MoNb2Ti3(010) slab in P21/m | r2SCAN | surface formation energy: 2.17 J/m2
K3Cu3As2 in R-3m, (0001) surface | r2SCAN+rVV10 | surface formation energy: 0.38 J/m2
CoHf2Tc(110) slab in Fm-3m | r2SCAN | surface formation energy: 2.48 J/m2
Cd2O4Sn(101) slab in Pbam | r2SCAN+rVV10 | surface formation energy: 1.36 J/m2